Calculated properties

cubic Mg2Ge, (111) facet, 3.7 Å film | LDA (remark: doubtful: it includes the strain energy of another functional's geometry) | E_surf: 0.77 J m-2
Ba3Ti2MnO9 (P-3m1), neutral Li interstitial, 45-atom cell | r2SCAN+rVV10 | M_tot per cell: 10 μB | maximum local spin moment: 3.349 μB
GaAl4PAs4 (Imm2), (100) surface, 8.0 Å film | HSEsol | computed lowest direct bandgap: 1.881 eV
TiAlCoCu2 (Cmcm) | WC | electronic density of states near the Fermi level (within about 0.4 eV): 0.433 states/eV per atom | electron spin polarization in an energy window around EF: 11.00 % | maximum local spin moment: 0.854 μB
CsAlTe2 (C2/c), (100) surface, 11.1 Å film | PBEsol | ionization potential (IP): 4.55 eV
Cs2AuSb (Cmcm), Sb_Au^0 defect, 32-atom cell | r²SCAN | average outward movement of the atoms coordinating the defect site: -0.078 Å | greatest distance moved by any host atom: 0.482 Å
Ga4Al3P7 (I-4m2), Si_P defect (site 3 of 4), 14.3% Si | r²SCAN | lattice parameter along the a axis: 3.844 Å | lattice parameter c: 39.24 Å | mean dopant-site bond length (CN = 4): 2.479 Å | ΔV/V (per-atom volumes): 1.525 %
TiCoAl (P-62m), (10-10) facet, 8.0 Å film | r²SCAN | electronic density of states near the Fermi level (within about 0.2 eV): 0.595 states/eV per atom | electron spin polarization in an energy window around EF: 6.82 % | maximum local spin moment: 0.840 μB
WCoGe2Si2 (P4/mmm), Ga_Si defect, 12.5% Ga | PBEsol | electronic density of states near the Fermi level (within about 0.4 eV): 0.323 states/eV per atom
Ta2WV3C6 (P-1), Cr substituting for V (site 2 of 2), 1 in 6 | r²SCAN (remark: doubtful) | substitutional energy: 1.06 eV
NbPt3, (100) thin film, about 9 Å thick, with Ni for the outermost Pt | HSE03 | electronic density of states near the Fermi level (within about 0.2 eV): 0.538 states/eV per atom
Hf2ZrTiSi8 (C222) | r²SCAN | lattice parameter along the a axis: 8.531 Å | unit-cell parameter b: 8.828 Å | lattice parameter c: 4.988 Å
KCrS2 (P-3m1), (10-10) surface, 9.3 Å film | r²SCAN | maximum local spin moment: 3.108 μB
GeSiCSn (Pm), V_C^0 defect (next to 1 Si), 32-atom cell | HSEsol | electronic density of states near the Fermi level (within about 0.4 eV): 0.127 states/eV per atom
Nb2Mo2O11 (R-3m), 2D sheet, 2 layers | r2SCAN+D3(BJ) | E_vac − E_CBM: 6.37 eV
GaAl3PAs3 (P3m1), V_Ga^0 defect, 32-atom cell | r²SCAN | average outward movement of the atoms coordinating the defect site: -0.058 Å | greatest distance moved by any host atom: 0.062 Å